DFT results

With PET-MAD-S 1.6+D3(BJ) (machine-learned potential), we obtain for Zn<sub>2</sub>PBr (No. 160) (+2% biaxial strain in (0001), no Poisson relaxation) a lowest optical phonon at the zone centre (negative if imaginary) of 57.24 cm⁻¹.

Calculations on Zn<sub>4</sub>TeSe<sub>3</sub> (No. 215) (external pressure of 2 GPa) with PBE yield a hole mass (harmonic mean over directions) of 0.208 m_e.

Calculations on Ga<sub>4</sub>Te<sub>3</sub>Se (No. 164) (ordered P-3m1 structure with 17% unlike-atom pairs) with PBE+D3(BJ) yield a shear modulus (Hill average) of 17.04 GPa, a Young's modulus (Hill average) of 42.28 GPa, a highest zone-centre vibration of the computed cell of 286.3 cm⁻¹, an energy relative to the P3m1 order of 0.356 meV/atom and a Poisson's ratio (Hill average) of 0.241.

Calculations on PtNi<sub>3</sub>SnSi (No. 156) with vdW-DF2 yield a density of states within about 0.4 eV of the Fermi level of 0.515 states/eV per atom.

Calculations on Mg<sub>2</sub>CdZnO<sub>4</sub> (No. 156) (ordered P3m1 structure with 30% unlike-atom pairs) with r²SCAN yield a formation energy of -2.1 eV/atom.

Calculations on In<sub>2</sub>AsN (No. 115) with PBEsol (remark: doubtful) yield a density of states within about 0.2 eV of the Fermi level of 0.153 states/eV per atom.

With PBE, we obtain for GeSiN<sub>2</sub>O (No. 9) (remark: doubtful: it includes the strain energy of another functional's geometry) a formation energy of -1.0 eV/atom.

With PBEsol, we obtain for rock-salt lanthanum arsenide (-2% biaxial strain parallel to (001)) a lowest optical phonon at the zone centre (negative if imaginary) of 112.3 cm⁻¹.

With r²SCAN+rVV10, we obtain for NaSb (No. 14) (-2.4% biaxial strain in (100), no Poisson relaxation) a hole mass (harmonic mean over directions) of 0.734 m_e.

With PBEsol, we obtain for a 2D sheet of SnGeBi<sub>4</sub>Te<sub>8</sub> (+2% uniaxial strain along the shortest lattice vector) an electron affinity of 4.5 eV.

With PET-MAD-S 1.6 (machine-learned potential), we obtain for YHfRu2 (P4/mmm) a lowest optical phonon at the zone centre (negative if imaginary) of 82.87 cm⁻¹.

Calculations on Zn<sub>4</sub>SeS<sub>3</sub> (No. 215) (external pressure of 5 GPa) with HSE06@PBE yield a calculated smallest direct gap of 3.272 eV.

With PET-OMat-S (machine-learned potential), we obtain for Ga2AlAs2Sb (P3m1) (+1.5% uniaxial strain along [11-20]) (remark: without LO-TO splitting) a highest zone-center phonon of 320 cm-1.

Calculations on a 2D sheet of GaS (gallium(II) sulfide) with PW91 yield an electron affinity of 4.1 eV.

Calculations on TiTaSi4 (Amm2) with PBEsol yield a volume of 14 Å³/atom.

With HSE06@PBE, we obtain for BaPb<sub>2</sub>Sn<sub>3</sub>O<sub>9</sub> (No. 123) a calculated smallest direct gap of 2.675 eV.